DFT results

Formula & System & Method & Remark & Initial-state O 1s core-level shift (CLS) from the mean O binding energy in the defect-free film [eV] & Initial-state ΔBE(O 1s) vs. the same atom without the defect [eV] \\
\hline
amorphous In-Zn oxide (In:Zn = 5:1) & O atom (bonded to 4 In; 3.93 Å from the defect) at interstitial H (charge -1; as H on metal; nearest metals In at 1.9 Å, In at 2.0 Å, In at 2.7 Å, In at 2.9 Å and In at 3.4 Å) & r2SCAN & not checked against measurements; a learned potential made the glass; usually not the lowest form at this charge; includes a lasting rearrangement of the glass; without the cell's charged background, about 0.2 eV higher per unit of positive charge; with the core hole its sign may differ & 0.20 & 0.31 \\